Simulation summary

orthorhombic CuPtSb (Cmce), (010) surface plane, 12.0 Å thin film by HSE06 => electron work function 4.82 eV